Calculated properties

Q: What does DFT-LDA give for Rb2SiH6 in Fm-3m?
A: The highest phonon frequency at q = 0 for the cell used in the calculation is 1748 cm-1, the Poisson's ratio (Voigt–Reuss–Hill average) is 0.281, the longitudinal wave velocity of the polycrystalline aggregate is 3.781 km s⁻¹, the isotropic aggregate VS is 2.088 km s⁻¹ and the Debye characteristic temperature from elastic data is 292.8 K.

Task: estimate the DFT (PBEsol) result for K₃RbBr₄F₄ in Amm2.
Answer: conduction-band effective mass 1.00 m_e

Q: What does HSE06 hybrid DFT give for TiSrSb in I4/mmm?
A: The calculated bandgap is 0.00 eV.

Task: estimate the r2SCAN meta-GGA result for Cu₈TiZrSc₂ in I4/mmm.
Answer: total magnetic moment per atom 0.08 μB per atom